Computed values

At the one-shot HSE06 on r²SCAN+rVV10 orbitals and geometries level, a free-standing (-111) film of 6 cation layers cut from monoclinic (P21/c) HfO2 (with 2 H2O taken up on each face per 44 Å² cell) (remark: not checked against measurements; sensitive to the arrangement of H; the k-mesh can miss a band edge) shows an electron affinity (from the bulk band edge, mean of both faces) of 1.49 eV. According to one-shot HSE06 on r²SCAN+rVV10 orbitals and geometries, a vacuum-separated Hf₀.₅Zr₀.₅O₂ (112) slab containing 8 cation planes and constructed from the tetragonal structure (space group P42/nmc) (hkl for a 3.6 × 3.6 × 5.2 Å cell, Hf/Zr planes alternating, 1 × (O → 2 F) per face per 37 Å²) (remark: not checked against measurements; it may have no barrier to the lower form; only metastable; the k-mesh can miss a band edge) has an electron affinity (from the bulk band edge, face with the higher vacuum level) of 3.77 eV and an electron affinity (from the bulk band edge, face with the lower vacuum level) of 3.55 eV. At the one-shot HSE06 on r²SCAN+rVV10 orbitals and geometries level, a free-standing (011) film of 8 cation layers cut from polar orthorhombic (Pca21) ZrO2 (polar axis c, 1×2 cell, with 1 × (F⁻ added on the positive face and O replaced by F on the negative face) per 76 Å² cell) (remark: not checked against measurements; it may have no barrier to the lower form; only metastable; the k-mesh can miss a band edge) shows an electron affinity (polarization's positive face) of 2.61 eV. According to r²SCAN+rVV10, a freestanding (110)-oriented film of GeO₂ in the α-PbO₂ structure (Pbcn, 4 cation layers thick) (2 adsorbed H₂O per face per 33 Å² surface unit cell, indices based on a 4.3 × 5.3 × 4.8 Å unit cell) (remark: not checked against measurements; sensitive to the arrangement of H; the k-mesh can miss a band edge) has an electron affinity (from the bulk band edge, mean of both faces) of 4.99 eV.